Computed values

WIr₃ deposited on CdS (10-10) was studied in r2SCAN with HSE06 band edges (remark: this method failed its lab check), where its n-SBH equals 0.18 eV and its p-SBH equals 1.98 eV.
Within r2SCAN+rVV10, Al (111)/MgF₂ (100) (remark: this method failed a lab check: work of separation) is found to have an ideal work of separation (W_sep) of 0.22 J/m².
Within r²SCAN, In in place of Ge at the interface of GeO2 on Ge(001) (1.55×10¹⁴ per cm²) (remark: a nearly equal site gives another shift; energies inside the insulator are largely the cost of charging the slab; a lone dopant may differ; an idealized interface; this method failed its lab check) is found to have a site energy w.r.t. the main interface site (substitutional, bulk-like Ge) of 0.17 eV, a relative energy ΔE (Ge site, Ge atomic layer 6, main interface site = 0) of 0.10 eV, a substitutional impurity energy in the third atomic plane of germanium, referenced to the principal interface site of 0.05 eV, an energy at the substitutional site in the second Ge atomic layer relative to the main interface site of 0.00 eV, a ΔE vs. main interface site (Ge site, atomic layer 1 of Ge) of 0.03 eV and an interstitial site energy in the bulk-like region of GeO₂, referenced to the main interfacial site of 0.28 eV.
Ag (111)/HfS₂ (0001) was studied in r2SCAN+rVV10, where its shortest interatomic distance across the interface equals 2.70 Å and its interfacial dipole shift equals -0.48 eV.
Within HSE06+SOC, GaAs0.0625P0.75Sb0.1875/Ge on Ge(110) is found to have a valence band lineup (GaAs₀.₀₆₂₅P₀.₇₅Sb₀.₁₈₇₅ measured from Ge) of -0.570 eV, a computed band gap of GaAs₀.₀₆₂₅P₀.₇₅Sb₀.₁₈₇₅ of 1.539 eV and a computed band gap of Ge of 0.716 eV.
Within r²SCAN, Ga deposited on GaSb (100) is found to have an interface energy of 0.52 J/m².
substitutional As on the Si site at the Ti₃SiC₂(0001)/4H-SiC(0001) interface (3.05×10¹⁴ per cm²) was studied in HSE06 (remark: the reference site may not be converged; a lone dopant may differ; an idealized interface; the same calculation in r2SCAN failed its lab check on Si and Ge), where its ΔE_seg from 4H-SiC equals -1.90 eV, its E_seg (relative to bulk Ti₃SiC₂) equals 2.05 eV and its impurity energy difference between bulk Ti₃SiC₂ and bulk 4H-SiC, E(Ti₃SiC₂) − E(4H-SiC) equals -3.95 eV.
Within r2SCAN with HSE06 band edges, Nb3Ni on amorphous ZrO2 (remark: a learned potential made the glass; doubtful) is found to have a p-SBH of 3.87 eV.
Within r2SCAN+rVV10, Sb(0001) on B-ended ReB2(0001) (rhenium diboride structure) is found to have a separation work of 0.47 J/m², a W_ad (capped at 2γ_metal) of 0.47 J/m² and a Young's contact angle of 55 °.
NbSb₂ (20-1)/ZnAs (001) was studied in r2SCAN+rVV10 (remark: this method failed a lab check: work of separation), where its ideal work of separation (W_sep) equals 0.90 J/m².
Within r2SCAN+rVV10, F-43m InAs(110) on F-43m ZnTe(110) is found to have a valence band lineup (InAs measured from ZnTe) of 0.01 eV.
Within r²SCAN, LaGa₂ deposited on GaAs (100) is found to have an interface energy of 0.23 J/m².
amorphous B0.9Al0.1O1.5 on GaN was studied in r2SCAN with hybrid band edges (remark: a learned potential made the glass), where its valence-edge offset (hole barrier) equals 2.291 eV.
R-3m RbHoSe2(0001) on C2/m Sc2Si2O7(010) was studied in r2SCAN+rVV10, where its ideal work of separation (W_sep) equals 0.65 J/m², its shortest interatomic distance across the interface equals 2.77 Å and its interfacial dipole shift equals -1.95 eV.
ZrNi₃ (10-10)/InGaP₂ (100) [zincblende (110)] was studied in r2SCAN+rVV10 (remark: this method failed a lab check: work of separation), where its ideal work of separation (W_sep) equals 2.81 J/m².
Pm-3m YMg(100) on Pnma Ca2Sn(001) was studied in r2SCAN+rVV10 (remark: this method failed a lab check: work of separation), where its ideal work of separation (W_sep) equals 1.22 J/m².